First-principles data

r²SCAN+rVV10 run on initially clean monoclinic WO3(001) with 5.5 × 10¹⁴ O atoms per cm² replaced, each by 2 F atoms, 1.08 nm² cell (remark: a rebuilt layer, which a real surface needn't reach) finished: highest occupied level of the slab's upper half (relative to vacuum) = -9.38 eV, lowest unoccupied level of the slab's upper half (relative to vacuum) = -7.07 eV
HSE06//r²SCAN+rVV10 run on initially bare GaN(10-10), after replacing 4.1 N per nm² by 3 Br each, 0.99 nm² cell (remark: a rebuilt layer, which a real surface needn't reach) finished: highest occupied level of the slab's upper half (relative to vacuum) = -7.37 eV, lowest unoccupied level of the slab's upper half (relative to vacuum) = -3.93 eV
r²SCAN+rVV10 run on fluorinated anatase TiO2(101), with 5.2 terminal F and 5.2 bridging F per nm², after adsorbing 1.7 HF per nm², 1.16 nm² cell (remark: a rebuilt layer, which a real surface needn't reach) finished: highest occupied level of the slab's upper half (relative to vacuum) = -8.74 eV, lowest unoccupied level of the slab's upper half (relative to vacuum) = -5.95 eV
r²SCAN+rVV10 run on Ge(100)-(2×1):H,OH (one OH and one H per dimer, every OH on the same side of the row) after substituting F for 1.6 OH per nm², 1.28 nm² cell (remark: this method missed its lab check on level shifts) finished: highest occupied level of the slab's upper half (relative to vacuum) = -5.56 eV, lowest unoccupied level of the slab's upper half (relative to vacuum) = -4.18 eV
r²SCAN+rVV10 run on initially clean Si(111)-(2×2) adatom–rest-atom surface after adsorption of 2.6 Br atoms per nm², 1.53 nm² cell (remark: this method missed its lab check on level shifts) finished: highest occupied level of the slab's upper half (relative to vacuum) = -5.04 eV, lowest unoccupied level of the slab's upper half (relative to vacuum) = -4.54 eV
r²SCAN+rVV10 run on β-Si3N4(0001) with 6.0 NH2 and 6.0 NH per nm², after adsorbing 1.3 HF per nm², 1.50 nm² cell finished: highest occupied level of the slab's upper half (relative to vacuum) = -4.44 eV, lowest unoccupied level of the slab's upper half (relative to vacuum) = -0.52 eV
r²SCAN+rVV10 run on initially bare rutile GeO2(110), after adsorbing 8.4 HF per nm², 1.07 nm² cell (remark: sensitive to the slab's thickness) finished: highest occupied level of the slab's upper half (relative to vacuum) = -8.52 eV, lowest unoccupied level of the slab's upper half (relative to vacuum) = -5.01 eV
HSE06//r²SCAN+rVV10 run on OH/H-terminated AlN(10-10) (OH on every top Al, H on every top N) with 6.5 OH nm⁻² exchanged for Br, 0.93 nm² cell (remark: the starting surface has a lower form) finished: highest occupied level of the slab's upper half (relative to vacuum) = -6.67 eV, lowest unoccupied level of the slab's upper half (relative to vacuum) = -2.51 eV
r²SCAN+rVV10 run on hydroxylated tetragonal SrTiO3(001) surface with SrO termination in reconstructed form, carrying OH that bridge two Sr and lattice OH, after 3.3 HCl per nm² have adsorbed, 1.21 nm² cell (remark: a rebuilt layer, which a real surface needn't reach) finished: highest occupied level of the slab's upper half (relative to vacuum) = -6.34 eV, lowest unoccupied level of the slab's upper half (relative to vacuum) = -3.76 eV
HSE06//r²SCAN+rVV10 run on α-cristobalite SiO2(101), reconstructed and bearing NH2, with 0.6 NH2 nm⁻² replaced by F, 1.63 nm² cell (remark: the surface is metastable, as it has a lower form) finished: highest occupied level of the slab's upper half (relative to vacuum) = -6.58 eV, lowest unoccupied level of the slab's upper half (relative to vacuum) = -0.65 eV
HSE06//r²SCAN+rVV10 run on initially bare bixbyite Y2O3(111), after replacing 3.1 O per nm² by S, 1.94 nm² cell finished: highest occupied level of the slab's upper half (relative to vacuum) = -6.88 eV, lowest unoccupied level of the slab's upper half (relative to vacuum) = -3.25 eV
r²SCAN+rVV10 run on Al2O3 (amorphous, initially bare) after 2-for-1 substitution of Br for O at 2.7 O sites per square nanometer, 1.11 nm² cell (remark: a rebuilt layer, which a real surface needn't reach; one patch of a glass that a learned potential made) finished: highest occupied level of the slab's upper half (relative to vacuum) = -7.26 eV, lowest unoccupied level of the slab's upper half (relative to vacuum) = -3.51 eV
HSE06//r²SCAN+rVV10 run on initially bare Cu2O(111), after replacing 2.4 O per nm² by 2 Cl each, 1.24 nm² cell (remark: a rebuilt layer, which a real surface needn't reach; its electronic state is in doubt) finished: highest occupied level of the slab's upper half (relative to vacuum) = -6.26 eV, lowest unoccupied level of the slab's upper half (relative to vacuum) = -5.81 eV
HSE06//r²SCAN+rVV10 run on 4H-SiC(000-1) with a full H monolayer on the surface C atoms, after 9.2 nm⁻² of the H have been replaced by F, 0.98 nm² cell (remark: a rebuilt layer, which a real surface needn't reach; on the hexagonally stacked one of this polytype's two terraces; r2SCAN+rVV10 missed its lab check on level shifts; this coverage is unstable against its neighbours, or a lower structure was missed) finished: highest occupied level of the slab's upper half (relative to vacuum) = -7.16 eV, lowest unoccupied level of the slab's upper half (relative to vacuum) = -4.82 eV
HSE06//r²SCAN+rVV10 run on hydroxyl-terminated monoclinic-phase ZrO2(001) carrying 7.5 bridging OH groups per nm², after 5.6 OH groups per nm² were each replaced by one F, 1.07 nm² cell finished: highest occupied level of the slab's upper half (relative to vacuum) = -8.72 eV, lowest unoccupied level of the slab's upper half (relative to vacuum) = -3.19 eV